Simulation summary

Fe6Ge6Ti (space group Immm) by DFT (PBEsol) => net magnetic moment μ 0.63 μB/atom
Al2Mn (space group P4/mmm), keeping the MnGa2 lattice by r²SCAN+SOC => net magnetic moment μ 0.62 μB/atom
AlO6Sn2Ta (space group R-3) by r²SCAN+rVV10 => E_form -2.51 eV/atom
I7Nb3Te (space group P3m1), +0.8% [11-20] uniaxial strain by r²SCANh => calculated band gap E_g 1.18 eV
C4CaCo4Sr (space group I422) by HSE06 hybrid DFT => calculated band gap E_g 0.00 eV
GaMg4Pb (space group P4/mmm) by DFT (PBEsol) => calculated band gap E_g 0.00 eV
NiSi2Zr (space group Pmn2_1) by SevenNet-0 (machine-learned potential) => E_form -0.65 eV/atom
Au2Pb3 (space group P63/mmc), -0.5% biaxial strain in the (0001) plane by MS-PBEl => density of electronic states g(E) within roughly 0.2 eV on either side of the Fermi level 0.480 states/eV per atom
Cs5CuAs2 (space group R-3m) by HSE06 hybrid DFT => mean atomic volume 39.7 Å^3/atom
Hg2S6SeTeZn6 (space group Imm2), (001)-plane biaxial strain: +0.8% by HSE06 hybrid DFT => maximum distance from Te to its first-shell neighbors 2.606 Å, ε_zz (z normal to the (001) plane) -0.979 %
Ag3La4Li (space group Pmm2) by HSE06 hybrid DFT => density of electronic states g(E) within roughly 0.2 eV on either side of the Fermi level 0.736 states/eV per atom
As3GaIn7Sb5 (space group P3m1) by DFT (PBEsol) => mean atomic volume 31.5 Å^3/atom
Ag5Mg4Zr (space group P4/mmm), (110)-plane biaxial strain: +0.5% by r2SCAN meta-GGA => ε_zz (z normal to the (110) plane) -0.355 %
Co2PdPt (space group P4/nmm) by PBEsol+SOC => net magnetic moment μ 1.07 μB/atom
BaCaMn4As4 (space group Pm), +1% biaxial strain in the (001) plane by DFT (PBEsol) => density of electronic states g(E) within roughly 0.2 eV on either side of the Fermi level 0.720 states/eV per atom, spin polarisation of the electronic states near the Fermi level 4.13 %, highest spin moment of any atom 2.989 μ_B, strain-induced change in total energy 1.092 meV per atom, avg. in-plane stress (+ = tension) 0.851 GPa
Cd2HgMg3Se6 (space group P3m1) by HSE06 hybrid DFT => cell parameter a 4.293 Å, lattice parameter c 20.86 Å, density 4.848 g/cm³, nearest-neighbor distance averaged over all atoms 2.606 Å, smallest first-neighbour distance of cadmium 2.645 Å, maximum distance from Cd to its first-shell neighbors 2.666 Å